Computed values

La2NS in R-3m, (10-14) surface by r2SCAN meta-GGA -> work function 1.86 eV
CuAu7 in I4/mmm, (116) surface by r2SCAN meta-GGA -> work function 5.10 eV